Crystal  Space group  System  Functional  Remark  Result
orthorhombic GdScCu₄  Pnnm, #58  -  DFT-PBEsol  -  D(E) averaged from about 0.4 eV below to about 0.4 eV above E_F 0.702 states/eV per atom; spin polarization around the Fermi energy -4.33 %; largest normal-mode wavenumber at the simulation cell's Brillouin-zone center 228.7 1/cm; maximum local spin moment 7.022 Bohr magnetons; total-energy difference E − E(ordered Pmna) -1.343 meV atom⁻¹
tetragonal Ag₁₂Sn₂BiSb  I4/mmm, #139  -  DFT-PBEsol  -  formation enthalpy 0.00 eV atom⁻¹
Li2InBS4  Fmm2  -  r2SCAN0  doubtful: it includes the strain energy of another functional's geometry  total-energy difference E − E(ordered I4̄) 30.93 meV atom⁻¹
orthorhombic Hf₃Al₅  Pmmm, #47  at the lattice parameters of Hf₃Ga₅  OFR2  -  D(E) averaged from about 0.2 eV below to about 0.2 eV above E_F 0.477 states/eV per atom
hexagonal V₃In  P6₃/mmc, #194  -  DFT (LDA)  -  mean atomic volume 14.6 Å3/atom
monoclinic SrRh₂SiGe  Cm, #8  -  DFT-r2SCAN  -  lattice parameter a 10.77 Å; b-axis length 5.870 Å; cell length c 10.33 Å; density ρ 7.053 g/cc; avg. NN distance r_NN 2.557 Å; lattice parameter β (conventional cell) 121.4 deg
orthorhombic TaNb₂W₅  Cmcm, #63  -  DFT-r2SCAN  -  formation enthalpy -0.07 eV atom⁻¹
orthorhombic Nb₂Co₂GeGa  Pmc2₁, #26  -  MACE-MPA-0 (machine-learned potential)  -  bulk modulus B 183 GPa
tetragonal MgSnO₂  I4mm, #107  -  MACE-MPA-0+D3(BJ) (machine-learned potential)  -  bulk modulus B 79 GPa
monoclinic LaZnGa  C2/m, #12  -  DFT-PBEsol  -  v_t (polycrystal) 2.478 km s⁻¹; Debye temperature from elastic wave velocities 292.9 K
cubic La₆Al₂NO  Fm3̄m, #225  -  MACE-MPA-0 (machine-learned potential)  -  lowest zone-centre optic mode frequency (negative when imaginary) 22.80 1/cm
orthorhombic CdHgSSe  P222₁, #17  -  PBE0  -  theoretical band gap 1.57 eV
tetragonal Rb₃RhO₄  I4/mmm, #139  -  DFT-PBEsol  -  mean atomic volume 19.2 Å3/atom
tetragonal Ti₄ZrFe₅  P4/mmm, #123  -  DFT-PBEsol  -  formation enthalpy -0.40 eV atom⁻¹
rhombohedral Ag₂TeCl₆  R3̄, #148  ordered R3 structure with 67% unlike-atom pairs  rev-vdW-DF2  -  energy per atom referenced to the R3̄-ordered phase with 67% unlike pairs 0.001 meV atom⁻¹
monoclinic Sb₂PTe₃  Cm, #8  -  r2SCAN+D3(BJ)  -  density ρ 6.043 g/cc; avg. NN distance r_NN 2.776 Å; lattice parameter a 48.92 Å; b-axis length 4.146 Å; cell length c 7.189 Å; lattice parameter β (conventional cell) 97.71 deg